TiFe2Al (space group P4/mmm), -2.25% isotropic strain within the (100) plane | PBEsol+DMFT | long-time d-shell moment in the paramagnet (maximum over sites) 0.324 Bohr magnetons | maximum equal-time d-shell moment 1.676 Bohr magnetons | m*/m_band 1.441
Sc2S2Se (space group Immm) | DFT-HSE06 | electron band mass 0.45 m_e
BaSrPb2Se4 (space group P2/m) | DFT-r2SCAN | electron band mass 0.25 m_e
Ba3VN3 (space group Cmcm) | DFT-r2SCAN | volume 21.7 Å^3/atom
montroydite (HgO) (space group Pnma), -1.5% uniaxial strain along [100] | PBEsol+D3(BJ) (remark: doubtful: it relaxed to a cell whose proportions differ from the given one's by over 8%) | lowest zone-center optical phonon frequency (negative if imaginary) 40.36 1/cm
CeNi2P2 (space group I4/mmm), +0.8% isotropic strain within the (100) plane | DFT-r2SCAN (remark: doubtful: the average over energy may be far from the value at the Fermi level itself, and can even change the other way) | density of states within about 0.2 eV of the Fermi energy 0.965 states/eV per atom
sodium hydrogen selenide (space group P4/nmm), constrained to the NaHS lattice | r2SCAN+D4 | calculated direct band gap 3.041 eV
PdNbSe (space group P213) | DFT (LDA) | density of states within about 0.4 eV of the Fermi energy 1.025 states/eV per atom
delafossite PdCoO2 (space group R-3m), +4.5% shear strain between [1-100] and [0001] | DFT-HSE06 | density of states within about 0.2 eV of the Fermi energy 0.077 states/eV per atom | E(ε) − E(0) 4.414 meV atom⁻¹ | stress in shear 3.103 GPa
BaLuTe2H (space group P4/mmm), constrained to the BaLuTe2F lattice | TASK | calculated direct band gap 2.075 eV
Li4H16As3PC4O12 (space group P1) | PBEsol+D3(BJ) | calculated E_g 4.73 eV
MgHgSe2 (space group R3m) | revTPSS | heat of formation -0.72 eV per atom